When Cd3SnAt8 in Pm is calculated with HSE (remark: doubtful: it includes the strain energy of another functional's geometry), the formation energy from the elements is -0.87 eV/atom. When ordered TlCl₀.₆Br₀.₄ in C2/m is calculated with r²SCAN, the calculated energy gap is 2.61 eV. We ran r2SCAN+rVV10 on WZrO₄(110) in I4₁/amd (3.5 Å thick film) and found that its surface energy is 1.14 J m-2. We ran HSE on a neutral Ba vacancy defect (site 1 of 2) in Sn₂AlBa₃O₉ in P3̄m1 (pure-element reservoirs, 30-atom supercell) (remark: doubtful: it includes the strain energy of another functional's geometry) and found that its formation energy E_f is 11.15 eV. When Li₆S₂Se(101) in I4/mmm (11.9 Å thick film) is calculated with LDA, the electron affinity (EA) is 1.96 eV. When Mg2NiS3O in Amm2 is calculated with BEEF-vdW, the average DOS within approximately ±0.4 eV of the Fermi level is 0.316 states/eV per atom and the formation energy referenced to the Cmmm phases of Mg₂NiO₄ and Mg₂NiS₄ is 84.12 meV/atom. When WV₂B₆(101̄0) in P6/mmm (4.5 Å thick film) is calculated with TM (remark: doubtful), the average DOS within approximately ±0.2 eV of the Fermi level is 0.313 states/eV per atom. When Sc₄Y₂AsS₅ in P1 is calculated with GGA-PBEsol, the formation energy from the elements is -1.95 eV/atom. When Ca₂SiO₄(001) in C2/c (11.9 Å thick film) is calculated with GGA-PBEsol, the E_vac − E_VBM is 6.61 eV. When SnPb2Mg2Se2Te3 in Imm2 is calculated with r²SCAN, the formation energy from the elements is -0.72 eV/atom. We ran HSE on CdZn₄Sc₆Si in Cmmm and found that its calculated energy gap is 0.00 eV. We ran EV93 on substitutional Ti on the Lu site in Al₅Lu₃O₁₂ garnet (1 out of 12) and found that its total spin magnetic moment of the cell is 0.994 Bohr magnetons and its max. atomic spin moment ms is 0.903 Bohr magnetons. We ran r²SCAN on PdTi₂N(112̄0) in R3̄m (8.8 Å thick film) and found that its average DOS within approximately ±0.2 eV of the Fermi level is 0.580 states/eV per atom. When F substituting for O (3-fold site) in K2Li2RhO4 in C2/m (1 in 16) is calculated with GGA-PBEsol, the substitution energy is -1.08 eV. When Nb₂Ta₉(001) in C2/m (10.9 Å thick film) is calculated with PET-OMAD-S (machine-learned potential), the surface energy is 2.83 J m-2. We ran PET-OMat-S (machine-learned potential) on substitutional La on the Sc site (next to 6 C) in Al₂ScCNO in R3̄m (1 out of 6) and found that its substitution energy is 3.14 eV.